Simulation summary

| Crystal | Space group | System | Method | Remark | E_vac − E_F [eV] | observed |
|---|---|---|---|---|---|---|
| Co8In | I4/mmm | (001) slab, t_film = 7.1 Å | GGA-PBEsol | - | 4.62 | - |
| CaGaRh2Si | P4/nmm | (100) slab, t_film = 6.2 Å | HSE | - | 4.20 | - |
| AlLa2Ru2 | Immm | (100) slab, t_film = 4.0 Å | MVS | - | 2.74 | - |
| PtSTe | P21/m | (001) surface, 13.4 Å film | HSE | - | 4.81 | - |
| AsRuSe | P21/c | (001) slab, t_film = 5.7 Å | r²SCAN | - | 5.10 | - |
| Ag3In3Zn | P63/mmc | (0001) slab, t_film = 11.1 Å | r²SCAN | - | 4.17 | - |
| FeNb2S6 | - | S-site P (site 1 of 3) in a sheet, 1 out of 18 | HSE | doubtful: this k-mesh is coarse for a metal | 5.72 | - |
| Fe | Fm-3m | (001) slab, t_film = 6.8 Å | GGA-PBEsol | - | 4.92 | Fe (Im-3m): work function 4.4 eV ((001) face, approximate value) |